{"formula": "Fe2NbSb", "sg": "Fm-3m", "xc": "r²SCAN+rVV10", "largest atomic magnetic moment [Bohr magnetons]": 1.77, "μ_0M_s [T]": 0.00, "spin polarization ratio at the Fermi energy (absolute value) [%]": 0.00, "ferromagnetic stabilization energy relative to the lowest competing magnetic order [meV per magnetic atom]": -31}
{"formula": "NiSbO3", "sg": "R-3, No. 148", "xc": "r²SCAN+U", "largest atomic magnetic moment [Bohr magnetons]": 1.70, "μ_0M_s [T]": 0.00, "ferromagnetic stabilization energy relative to the lowest competing magnetic order [meV per magnetic atom]": -4}
{"formula": "NaBa2IrO6", "sg": "Fm-3m, No. 225", "xc": "r2SCAN meta-GGA", "largest atomic magnetic moment [Bohr magnetons]": 0.73, "μ_0M_s [T]": 0.00, "spin polarization ratio at the Fermi energy (absolute value) [%]": 0.00, "ferromagnetic stabilization energy relative to the lowest competing magnetic order [meV per magnetic atom]": -15}
{"formula": "Cr2PoTe2", "sg": "C2/c, No. 15", "xc": "r2SCAN meta-GGA", "largest atomic magnetic moment [Bohr magnetons]": 3.45, "μ_0M_s [T]": 0.54, "spin polarization ratio at the Fermi energy (absolute value) [%]": 68, "ferromagnetic stabilization energy relative to the lowest competing magnetic order [meV per magnetic atom]": 25}
{"formula": "GdIBr", "sg": "R3m", "xc": "r2SCAN meta-GGA", "remark": "the magnetic order is undecided", "largest atomic magnetic moment [Bohr magnetons]": 7.36, "μ_0M_s [T]": 0.89, "ferromagnetic stabilization energy relative to the lowest competing magnetic order [meV per magnetic atom]": 0.0}
{"formula": "MnFeGe", "sg": "Pnma", "xc": "r2SCAN meta-GGA", "largest atomic magnetic moment [Bohr magnetons]": 3.37, "μ_0M_s [T]": 1.58, "spin polarization ratio at the Fermi energy (absolute value) [%]": 8, "ferromagnetic stabilization energy relative to the lowest competing magnetic order [meV per magnetic atom]": 99.6}
{"formula": "MgV2Pd2", "sg": "I4/mmm, No. 139", "xc": "DFT (PBEsol)", "remark": "the magnetic order is undecided", "largest atomic magnetic moment [Bohr magnetons]": 0.41, "μ_0M_s [T]": 0.16, "spin polarization ratio at the Fermi energy (absolute value) [%]": 37, "ferromagnetic stabilization energy relative to the lowest competing magnetic order [meV per magnetic atom]": 1}
{"formula": "ordered Mg0.6Zn0.4O", "sg": "P3m1, No. 156", "xc": "r2SCAN meta-GGA", "largest atomic magnetic moment [Bohr magnetons]": 0.19, "μ_0M_s [T]": 0.00, "spin polarization ratio at the Fermi energy (absolute value) [%]": 48, "ferromagnetic stabilization energy relative to the lowest competing magnetic order [meV per magnetic atom]": 7}